Crystal, Space group, System, Theory, Remark, Result
HfO2, "Pca2_1, No. 29", "migration of the Mo interstitial, path: the lowest for long-range travel along one line, charge +2", DFT-PBEsol, a change of spin could lower the barrier; a rival form or path lies close; not checked against measurements, "lowest principal component of the activation elastic dipole tensor, transition state minus the orientation average of the ground state (positive if the crystal expands) -16.6 eV; intermediate principal component of the activation elastic dipole, saddle point minus orientation-averaged ground state (positive if it expands the crystal) 3.2 eV; maximum eigenvalue of the elastic dipole difference P_saddle − ⟨Pgs⟩, with ⟨ ⟩ the average over orientations (positive = expansive) 10.7 eV"
4H-SiC, P63mc, "B on C's site next to interstitial F, 4H polytype, charge +1, spin 1/2, on the quasi-cubic site of C, about Cs symmetry, nucleus: B with 1 F at 1.43 Å and 3 Si at 1.92 to 2.08 Å, part of the defect and with the most spin", DFT-HSE06, in a test radical the isotropic part was over 25% off the all-electron value, smallest-magnitude ¹¹B A-tensor principal component -13.4 MHz; intermediate-magnitude principal value of A(¹¹B) -16.4 MHz; principal ¹¹B hyperfine coupling constant with the largest absolute value 73.7 MHz; part of the ¹¹B hyperfine constant a_iso due to core-electron spin polarization -38.0 MHz
O dangling bond (backed by one Si) near the interface of SiO2 on Si(001) under 1.5% biaxial tension, -, "z = 5.4 Å into amorphous SiO2, with z = 0 at interface 1", DFT-HSE06, one site in one model, "net spin moment, q = 0 1 Bohr magnetons; d(O–Si), shortest bond of the O atom, q = 0 1.653 Å; intrinsic atomic orbital charge, O atom, q = 0 -0.51 e; largest Hirshfeld-projected spin on any one atom, an O atom, charge state 0 0.87 Bohr magnetons"
otherwise H-terminated Si(001)-(2×1), -, "reaction SiHCl3(g) → SiCl3* + H* (dissociative adsorption) at the two atoms of one dimer (bare Si and bare Si), slab model with a 2.36 nm² lateral cell", transition-state theory on RPBE//r2SCAN+rVV10, r2SCAN+rVV10 missed its lab check on barriers, "lg(r/s⁻¹) per free surface site, gas → TS, 1 Torr, 400 °C -4.3; lg(r/s⁻¹) per free surface site, gas → TS, 1 Torr, 600 °C -3.0; lg(r/s⁻¹) per free surface site, gas → TS, 1 Torr, 800 °C -2.1; lg(r/s⁻¹) per free surface site, gas → TS, 1 Torr, 1000 °C -1.5"
wurtzite AlN with Zn on 8.33% of the cation sites and Si on 8.33% of the cation sites, -, "(0001) film at +1% biaxial strain, one quasi-random Al40Zn4Si4N48 cell", r2SCAN+rVV10, -, mean basal-plane Born effective charge of Al (⊥ c) 2.56 e; mean Z*zz of Al (z ∥ c) 2.72 e; mean basal-plane Born effective charge of Zn (⊥ c) 1.77 e; mean Z*zz of Zn (z ∥ c) 1.90 e; mean basal-plane Born effective charge of Si (⊥ c) 3.08 e; mean Z*zz of Si (z ∥ c) 3.34 e
amorphous SiO2 with 4.1 OH per nm², -, "C atom (in a molecule with no bond to the surface; bonded to H, O and C) of intact adsorbed benzaldehyde, coverage 0.69 per nm²", PBEsol ΔSCF on r2SCAN+rVV10 geometries, "not checked against measurements; one small patch, and a learned potential made the glass; the surface is metastable, as it has a lower form; at best metastable, as a reacted form is lower", "core-level C 1s binding-energy shift (relative to C bonded to H, O and C in gaseous benzaldehyde) 0.12 eV"
amorphous InGaZnO4 (cooled at 3 K/ps), -, "12 non-hydroxyl O atoms (those within 4 Å of the defect) at interstitial H (charge +1; as a hydroxyl; nearest metals Zn at 2.6 Å, Ga at 2.6 Å, Zn at 2.7 Å, In at 2.8 Å and In at 3.2 Å)", DFT-r2SCAN, "not checked against measurements; a learned potential made the glass; includes a lasting rearrangement of the glass; without the cell's charged background, about 0.2 eV higher per unit of positive charge", mean initial-state ΔEB(O 1s) relative to the same atoms with no defect 0.03 eV
one carbon atom incorporated on the cobalt sublattice of CoSi2 at 3.8 Å below the silicon-terminated (111) face, -, -, RPBE on rescaled rev-vdW-DF2 geometries, the same calculation in rev-vdW-DF2 missed its lab check on pure metals; the thin clean slab is slightly more stable with its upper planes slid, substitution energy with C referenced to gas-phase CH4 minus 2 H2 and Co to ferromagnetic bulk Co 4.58 eV
CH3C(CH2)NH2* dissociation to CH2C(CH2)NH2* + H* on Ni-terminated δ-Ni2Si(100) (cell axes ordered b < a < c), -, -, r2SCAN+rVV10//rev-vdW-DF2, the same calculation in rev-vdW-DF2 missed its lab check, transition-state energy relative to the adsorbed reactant 0.96 eV; transition-state energy relative to the gas-phase reactant -1.17 eV
Al(CH3)3Br adsorbed on Al-terminated γ-TiAl(110), -, -, r2SCAN+rVV10//rev-vdW-DF2, the same calculation in rev-vdW-DF2 missed its lab check; the slab's lower magnetic state isn't used, "formation energy relative to Al(s), HBr(g), CH4(g) and H2(g) -0.08 eV"
amorphous SiO2 on amorphous InGaZnO4, -, O atom (bonded to 2 Ga at 1.84 Å and 1 In at 2.34 Å; 1.7 Å from the defect's centre; 3.9 Å into the amorphous InGaZnO4 from the interface) at a Ga vacancy with added H (charge -2; 2.9 Å into the amorphous InGaZnO4 from the interface) in a stack, r2SCAN ΔSCF on HSE06 geometries, atoms' shifts narrowly missed their lab check; one small model of the interface; includes a wider rearrangement of the stack, "O 1s BE shift (reference: mean peak position inside the amorphous InGaZnO4, defect absent) -0.38 eV"
In in place of one Ta atom 4.0 Å below the Al-terminated Al3Ta(110) surface, -, -, RPBE on rescaled rev-vdW-DF2 geometries, the same calculation in rev-vdW-DF2 missed its lab check on pure metals, E_form(In_Ta) with respect to InH3(g) − 3/2 H2(g) and solid Ta 0.84 eV
anatase TiO2, "I4_1/amd, No. 141", Mo in an interstitial position (Mo_i), DD-RSH-CAM, a lower state may be missing; less sure for a partly filled d or f shell; this method missed its lab check, (5+/4+) thermodynamic transition level above the valence band edge 3.00 eV; (5+/4+) thermodynamic transition level below the conduction band edge 1.66 eV
"two-step thermal ALD of Rh on Rh(211), with a [RhCl(PF3)2]2 dose followed by a N2H4 dose", -, "doses: 10 Pa for 2 s then 100 Pa for 10 s, with 5 s purges", a mean-field microkinetic model on RPBE//rev-vdW-DF2 (worse than guessing on published processes), "this model missed its lab check; every site acts as a step edge in the model; unlimited, CVD-like growth from an endless supply of gas", net per-cycle Rh growth at 400 °C 84 atoms/nm²
"fluorinated monoclinic ZrO2(001), with 7.5 bridging F per nm²", -, "recoil ejection of O from the surface, O atom 0.22 Å below the topmost atom, with 2 O-Zr bonds to the surface, recoil along the outward surface normal, 1.07 nm² cell, 0 K", DFT-r2SCAN, not checked against measurements, unrelaxed removal energy of neutral O (all atoms fixed) 9.35 eV
Pt segregated at the Σ3 (111)[1-10] symmetric tilt grain boundary in fcc Cu, -, one segregated atom for every 0.66 nm² of boundary, RPBE, only its sign in r2SCAN was checked against measurements, "solute-induced change in the work of separation per solute atom in the Rice-Wang model, lowest-energy site on either fracture surface (negative = embrittling) -0.11 eV"